First-principles data

Q: What does PET-OMat-S (machine-learned potential) give for TaCo4Cu [F-43m, No. 216] ((001) in-plane biaxial strain of +4.5%)?
A: The volume is 12.5 Å³/atom.